First-principles data

rev-vdW-DF2 gives HoSeF [#62] (remark: with a line 89% as strong at 189 cm⁻¹) a position of the strongest Raman peak of 151.2 cm-1.
r²SCAN+D4 gives NO3Br [P212121] (remark: with a line 65% as strong at 101 cm⁻¹) a position of the strongest Raman peak of 212 cm-1.
rev-vdW-DF2 gives PbCl2-type calcium fluoride (remark: with a line 75% as strong at 345 cm⁻¹) a position of the strongest Raman peak of 240 cm-1.